When tetragonal nickel iron gallium oxide (NiFeGaO<sub>4</sub>) in P4<sub>1</sub>22, no. 91 is calculated with r2SCAN+U and HSE06, the high-frequency dielectric constant ε<sub>∞</sub> is 4.47, the ionic part of the relative permittivity is 7.11, the refractive index is 2.11, the refractive index anisotropy (Δn) is 0.009, the sub-bandgap reflectance is 0.128 and the electronic polarizability α<sub>e</sub> is 9.24 Å³ per formula unit. We ran HSE06 on AgSi2BO6 in C2/c and found that its high-frequency dielectric constant ε<sub>∞</sub> is 2.72, its refractive index is 1.65, its refractive index anisotropy (Δn) is 0.042, its sub-bandgap reflectance is 0.060 and its electronic polarizability α<sub>e</sub> is 10.2 Å³ per formula unit. We ran HSE06 on triclinic PbC<sub>4</sub>NH<sub>5</sub>S<sub>2</sub> in P-1, no. 2 and found that its high-frequency dielectric constant ε<sub>∞</sub> is 4.35, its refractive index is 2.09, its refractive index anisotropy (Δn) is 0.446, its sub-bandgap reflectance is 0.124 and its electronic polarizability α<sub>e</sub> is 21.5 Å³ per formula unit. We ran HSE06 on monoclinic magnesium zinc oxide (Mg<sub>4</sub>ZnO<sub>5</sub>) in C2/m, no. 12 and found that its high-frequency dielectric constant ε<sub>∞</sub> is 3.22, its refractive index is 1.79, its refractive index anisotropy (Δn) is 0.004, its sub-bandgap reflectance is 0.081 and its electronic polarizability α<sub>e</sub> is 9.51 Å³ per formula unit. We ran r2SCAN and r2SCAN+rVV10 on NH4In(HPO3)2 in P63mc (remark: has imaginary modes) and found that its high-frequency dielectric constant ε<sub>∞</sub> is 2.57, its refractive index is 1.60, its refractive index anisotropy (Δn) is 0.068, its sub-bandgap reflectance is 0.054, its electronic polarizability α<sub>e</sub> is 13.8 Å³ per formula unit and its maximum polar-mode LO frequency ω<sub>LO</sub> is 3470 1/cm. When tetragonal Sr<sub>4</sub>GeTe<sub>5</sub> in I4, no. 79 is calculated with HSE06, the high-frequency dielectric constant ε<sub>∞</sub> is 6.61, the refractive index is 2.57, the refractive index anisotropy (Δn) is 0.131, the sub-bandgap reflectance is 0.194 and the electronic polarizability α<sub>e</sub> is 55.2 Å³ per formula unit. We ran r2SCAN+U and HSE06 on MnNbMoO6 in P42nm and found that its high-frequency dielectric constant ε<sub>∞</sub> is 6.64, its ionic part of the relative permittivity is 116, its refractive index is 2.58, its refractive index anisotropy (Δn) is 0.133, its sub-bandgap reflectance is 0.194 and its electronic polarizability α<sub>e</sub> is 16.2 Å³ per formula unit. We ran HSE06 on cubic yttrium platinum oxide (Y<sub>2</sub>Pt<sub>2</sub>O<sub>7</sub>) in Fd-3m, no. 227 and found that its high-frequency dielectric constant ε<sub>∞</sub> is 5.70, its refractive index is 2.39, its refractive index anisotropy (Δn) is 0.000, its sub-bandgap reflectance is 0.168 and its electronic polarizability α<sub>e</sub> is 19.2 Å³ per formula unit. In the lab, HoOF (orthorhombic) shows a refractive index of 1.8 (at 589 nm). When HoOF in R-3m is calculated with r2SCAN, the high-frequency dielectric constant ε<sub>∞</sub> is 3.25, the ionic part of the relative permittivity is 8.98, the refractive index is 1.80, the refractive index anisotropy (Δn) is 0.058, the sub-bandgap reflectance is 0.082 and the electronic polarizability α<sub>e</sub> is 3.92 Å³ per formula unit. We ran r2SCAN on monoclinic Zr<sub>2</sub>(AsO<sub>4</sub>)<sub>2</sub>(SO<sub>4</sub>) in Cc, no. 9 and found that its high-frequency dielectric constant ε<sub>∞</sub> is 2.86, its ionic part of the relative permittivity is 5.99, its refractive index is 1.69, its refractive index anisotropy (Δn) is 0.031, its sub-bandgap reflectance is 0.066 and its electronic polarizability α<sub>e</sub> is 25.7 Å³ per formula unit. When monoclinic strontium vanadium oxide (Sr<sub>2</sub>V<sub>3</sub>O<sub>8</sub>) in C2/m, no. 12 is calculated with r2SCAN+U and HSE06, the high-frequency dielectric constant ε<sub>∞</sub> is 4.24, the ionic part of the relative permittivity is 17.2, the refractive index is 2.06, the refractive index anisotropy (Δn) is 0.366, the sub-bandgap reflectance is 0.120 and the electronic polarizability α<sub>e</sub> is 21.1 Å³ per formula unit. We ran r2SCAN and r2SCAN+rVV10 on orthorhombic calcium lanthanum copper selenide (CaLaCuSe<sub>3</sub>) in Cmcm, no. 63 and found that its high-frequency dielectric constant ε<sub>∞</sub> is 7.01, its ionic part of the relative permittivity is 8.21, its refractive index is 2.65, its refractive index anisotropy (Δn) is 0.138, its sub-bandgap reflectance is 0.204 and its electronic polarizability α<sub>e</sub> is 23.7 Å³ per formula unit. When monoclinic Ba<sub>2</sub>Cu<sub>2</sub>Te<sub>2</sub>S in C2/m, no. 12 is calculated with HSE06, the high-frequency dielectric constant ε<sub>∞</sub> is 7.14, the refractive index is 2.67, the refractive index anisotropy (Δn) is 0.106, the sub-bandgap reflectance is 0.207 and the electronic polarizability α<sub>e</sub> is 30.5 Å³ per formula unit. When tetragonal K<sub>3</sub>IO<sub>5</sub> in P4/nmm, no. 129 is calculated with r2SCAN (remark: has imaginary modes), the high-frequency dielectric constant ε<sub>∞</sub> is 2.62, the refractive index is 1.62, the refractive index anisotropy (Δn) is 0.078, the sub-bandgap reflectance is 0.056, the electronic polarizability α<sub>e</sub> is 13.2 Å³ per formula unit and the maximum polar-mode LO frequency ω<sub>LO</sub> is 845 1/cm. We ran HSE06 on orthorhombic vanadium(III) phosphate in Pnma, no. 62 and found that its high-frequency dielectric constant ε<sub>∞</sub> is 3.28, its refractive index is 1.81, its refractive index anisotropy (Δn) is 0.106, its sub-bandgap reflectance is 0.083 and its electronic polarizability α<sub>e</sub> is 7.22 Å³ per formula unit. When monoclinic LaPSe<sub>4</sub> in P2<sub>1</sub>/m, no. 11 is calculated with r2SCAN and r2SCAN+rVV10 (remark: has imaginary modes), the high-frequency dielectric constant ε<sub>∞</sub> is 6.00, the refractive index is 2.45, the refractive index anisotropy (Δn) is 0.340, the sub-bandgap reflectance is 0.176, the electronic polarizability α<sub>e</sub> is 25.7 Å³ per formula unit and the maximum polar-mode LO frequency ω<sub>LO</sub> is 483 1/cm. We ran r2SCAN+U and HSE06 on orthorhombic magnesium iron titanium oxide (MgFeTi<sub>4</sub>O<sub>10</sub>) in Amm2, no. 38 and found that its high-frequency dielectric constant ε<sub>∞</sub> is 4.67, its ionic part of the relative permittivity is 17.1, its refractive index is 2.16, its refractive index anisotropy (Δn) is 0.081, its sub-bandgap reflectance is 0.135 and its electronic polarizability α<sub>e</sub> is 24.2 Å³ per formula unit. When orthorhombic magnesium cadmium sulfide (MgCd<sub>2</sub>S<sub>3</sub>) in Cmc2<sub>1</sub>, no. 36 is calculated with r2SCAN, the high-frequency dielectric constant ε<sub>∞</sub> is 4.74, the ionic part of the relative permittivity is 3.18, the refractive index is 2.18, the refractive index anisotropy (Δn) is 0.017, the sub-bandgap reflectance is 0.137 and the electronic polarizability α<sub>e</sub> is 19.4 Å³ per formula unit. We ran HSE06 on orthorhombic zinc gallium tantalum nitride (Zn<sub>2</sub>GaTaN<sub>4</sub>) in Pmn2<sub>1</sub>, no. 31 and found that its high-frequency dielectric constant ε<sub>∞</sub> is 5.61, its refractive index is 2.37, its refractive index anisotropy (Δn) is 0.088, its sub-bandgap reflectance is 0.165 and its electronic polarizability α<sub>e</sub> is 14.1 Å³ per formula unit. We ran HSE06 on monoclinic barium yttrium iridium oxide (Ba<sub>4</sub>YIr<sub>3</sub>O<sub>12</sub>) in C2/m, no. 12 and found that its high-frequency dielectric constant ε<sub>∞</sub> is 6.14, its refractive index is 2.48, its refractive index anisotropy (Δn) is 0.816, its sub-bandgap reflectance is 0.181 and its electronic polarizability α<sub>e</sub> is 44.1 Å³ per formula unit. When monoclinic zinc indium vanadium fluoride (ZnInVF<sub>6</sub>) in C2, no. 5 is calculated with r2SCAN+U and HSE06, the high-frequency dielectric constant ε<sub>∞</sub> is 2.55, the ionic part of the relative permittivity is 11.7, the refractive index is 1.60, the refractive index anisotropy (Δn) is 0.017, the sub-bandgap reflectance is 0.053 and the electronic polarizability α<sub>e</sub> is 11.9 Å³ per formula unit. We ran r2SCAN+U and HSE06 on cubic double perovskite Sr<sub>2</sub>CrNbO<sub>6</sub> (remark: has imaginary modes) and found that its high-frequency dielectric constant ε<sub>∞</sub> is 4.70, its refractive index is 2.17, its refractive index anisotropy (Δn) is 0.000, its sub-bandgap reflectance is 0.136, its electronic polarizability α<sub>e</sub> is 16.2 Å³ per formula unit and its maximum polar-mode LO frequency ω<sub>LO</sub> is 800 1/cm. We ran HSE06 on monoclinic AgPSe<sub>3</sub> in C2/m, no. 12 and found that its high-frequency dielectric constant ε<sub>∞</sub> is 8.72, its refractive index is 2.95, its refractive index anisotropy (Δn) is 0.435, its sub-bandgap reflectance is 0.244 and its electronic polarizability α<sub>e</sub> is 20.2 Å³ per formula unit. When I-copper tungsten sulfide in I-42m, no. 121 is calculated with HSE06, the high-frequency dielectric constant ε<sub>∞</sub> is 5.73, the refractive index is 2.39, the refractive index anisotropy (Δn) is 0.380, the sub-bandgap reflectance is 0.169 and the electronic polarizability α<sub>e</sub> is 21.5 Å³ per formula unit. When MnSc2Se2S2 in Cm is calculated with HSE06, the high-frequency dielectric constant ε<sub>∞</sub> is 7.18, the refractive index is 2.68, the refractive index anisotropy (Δn) is 0.159, the sub-bandgap reflectance is 0.208 and the electronic polarizability α<sub>e</sub> is 24.3 Å³ per formula unit. When monoclinic Ca<sub>2</sub>CrSbO<sub>6</sub> in P2<sub>1</sub>/c, no. 14 is calculated with r2SCAN+U and HSE06, the high-frequency dielectric constant ε<sub>∞</sub> is 4.00, the ionic part of the relative permittivity is 10.1, the refractive index is 2.00, the refractive index anisotropy (Δn) is 0.008, the sub-bandgap reflectance is 0.111 and the electronic polarizability α<sub>e</sub> is 13.7 Å³ per formula unit. When trigonal yttrium copper zinc phosphide (YCuZnP<sub>2</sub>) in P3m1, no. 156 is calculated with r2SCAN, the high-frequency dielectric constant ε<sub>∞</sub> is 15.6, the ionic part of the relative permittivity is 9.37, the refractive index is 3.95, the refractive index anisotropy (Δn) is 0.163, the sub-bandgap reflectance is 0.355 and the electronic polarizability α<sub>e</sub> is 17.5 Å³ per formula unit. When Ca6S5 in C2/m is calculated with r2SCAN and r2SCAN+rVV10, the high-frequency dielectric constant ε<sub>∞</sub> is 6.53, the ionic part of the relative permittivity is 6.01, the refractive index is 2.56, the refractive index anisotropy (Δn) is 0.011, the sub-bandgap reflectance is 0.192 and the electronic polarizability α<sub>e</sub> is 42.0 Å³ per formula unit. As measured, Tl2SeO4 (Pnma) has a refractive index of 1.964 (at 589 nm, greatest principal value). When β-K2SO4-type thallium(I) selenate is calculated with r2SCAN, the high-frequency dielectric constant ε<sub>∞</sub> is 3.78, the ionic part of the relative permittivity is 17.7, the refractive index is 1.94, the refractive index anisotropy (Δn) is 0.035, the sub-bandgap reflectance is 0.103 and the electronic polarizability α<sub>e</sub> is 15.2 Å³ per formula unit. We ran r2SCAN on tetragonal YZnAsO in P4/nmm, no. 129 and found that its high-frequency dielectric constant ε<sub>∞</sub> is 8.85, its ionic part of the relative permittivity is 16.5, its refractive index is 2.97, its refractive index anisotropy (Δn) is 0.443, its sub-bandgap reflectance is 0.247 and its electronic polarizability α<sub>e</sub> is 11.9 Å³ per formula unit. When SrGeOSe2 in P212121 is calculated with HSE06, the high-frequency dielectric constant ε<sub>∞</sub> is 4.48, the refractive index is 2.12, the refractive index anisotropy (Δn) is 0.172, the sub-bandgap reflectance is 0.128 and the electronic polarizability α<sub>e</sub> is 16.0 Å³ per formula unit. When monoclinic yttrium bismuth oxide (YBiO<sub>4</sub>) in C2/c, no. 15 is calculated with r2SCAN, the high-frequency dielectric constant ε<sub>∞</sub> is 5.34, the ionic part of the relative permittivity is 13.7, the refractive index is 2.31, the refractive index anisotropy (Δn) is 0.191, the sub-bandgap reflectance is 0.157 and the electronic polarizability α<sub>e</sub> is 11.2 Å³ per formula unit.